DFT results

A 2D slab of Sb₄SeTe₅ (+0.5% in-plane biaxial strain) was studied in DFT-PBE, where its E_vac − E_CBM equals 4.51 eV.
A sheet of InGa5Te5Se (+1.5% biaxial strain in its plane) was studied in HSE06@PBE (remark: doubtful), where its E_vac − E_CBM equals 3.90 eV.
A sheet of GaTe was studied in PW91, where its E_vac − E_CBM equals 3.92 eV.
A sheet of SnHgSeTe was studied in DFT-PBEsol (remark: doubtful), where its E_vac − E_CBM equals 4.58 eV.